First-principles data

crystal  space group  case  method  remark  result  lab value
Mo3WS4Te4  -  sheet  Stillinger-Weber (force field)  doubtful: the cell and its end members may not have kept one structure  energy of mixing from WSTe and MoSTe as such sheets 0.049 meV/atom  -
Mn3CoPt2Ni2  C2/m  -  SevenNet-0 (machine-learned potential)  doubtful: it relaxed to a cell whose proportions differ from the given one's by over 8%  bulk modulus 140 GPa  -
ordered InTe$_{0.25}$Se$_{0.5}$S$_{0.25}$  P3m1  Zn dopant on an In site (site 1 of 4), 1 in 16  DFT-LDA  doubtful: it includes the strain energy of another functional's geometry  substitution energy 0.53 eV  -
CuPt-type In$_{0.5}$Al$_{0.5}$P  -  Sn dopant on a P site (next to 3 Al and 1 In), 1 in 14  optB86b-vdW  doubtful: the moment doesn't fit the electron count, so bands are partly filled on this k-mesh  net spin moment of the cell 0.776 μB; largest spin moment on one atom 0.134 μB  -
hafnium(IV) oxide (1 0 0)  P4$_2$/nmc  7.2 Å film  r²SCAN  -  calculated band gap 4.33 eV  HfO2 (phase not stated): band gap 6.0 eV (gate dielectric)
HfVS$_4$  P-3m1  Ta dopant on a Hf site, 1 in 4  PBE+D3(BJ)  -  lattice constant a 3.396 Å; lattice constant c 11.19 Å; mean distance from the doped site to its 6 nearest neighbours 2.457 Å; change in volume per atom -2.204 %  -
simple cubic germanium  Pm-3m  neutral monovacancy, 32-atom cell, from the pure elements  PET-MAD-S 1.6 (machine-learned potential)  -  formation energy 0.58 eV  Ge (diamond cubic, Fd-3m): vacancy formation energy 2 eV (approximate, charged vacancies, quenching)
EuLu3Hg2Cd2  P-4m2  -  MACE-MPA-0 (machine-learned potential)  -  shear modulus (Hill average) 26.52 GPa; Young's modulus (Hill average) 68.51 GPa; highest zone-centre vibration of the computed cell 103.7 cm⁻¹; energy of mixing from Eu2HgCd and Lu2HgCd in the Fm-3m structure 19.75 meV/atom; Poisson's ratio (Hill average) 0.292; longitudinal speed of sound in a polycrystal 2.925 km/s  -
ordered Si$_{0.625}$Ge$_{0.375}$  P-43m  In dopant on a Si site (next to 4 Si), 20% In  rSCAN  -  calculated gap between filled and empty levels 0.000 eV  -
zinc silicon nitride  R3m  -  PET-OMAD-S+D3(BJ) (machine-learned potential)  without LO-TO splitting  highest zone-center phonon frequency 1023 cm⁻¹  -
BN  F-43m  (110) surface, 6.4 Å film  GGA-PBE  -  surface energy 2.79 J/m²  -
Mg$_2$TiSnO$_6$  R3  -  MACE-MPA-0+D3(BJ) (machine-learned potential)  -  volume 11.0 Å³ per atom  -